| compound | system | functional | remark | net Cu growth per cycle (200 °C) [atoms/nm²] |
|---|---|---|---|---|
| thermal ALD of Cu on Cu(111) from Cu(P(CH3)3)(acac), then (CH3)3CNH2 | doses: 10 Pa for 2 s then 100 Pa for 10 s, with 5 s purges, acac: acetylacetonate | a mean-field microkinetic model on r2SCAN+rVV10//rev-vdW-DF2 (worse than guessing on published processes) | this model missed its lab check; the model has no sink for the precursor's carbon, so any that stays limits growth; self-limited growth, with solid C favoured; not yet steady; growth that counts as self-limited may still rise with the dose | 0.45 |